Simulation summary

MgHg2ZnSe4 (space group R3m), +1.6% uniaxial strain along [0001] | rVV10 | strain energy Es 1.251 meV per atom | uniaxial stress (tension positive) 0.892 GPa
FePd₂Cu (space group No. 123), -0.75% uniaxial strain parallel to [001] | MACE-MPA-0 (machine-learned potential) | strain energy Es 0.209 meV per atom | uniaxial stress (tension positive) -0.631 GPa